{"compound": "InP", "system": "(110) slab, ~8 Å thick, outermost P replaced by N", "method": "GGA-PBE", "EA [eV]": 4.6}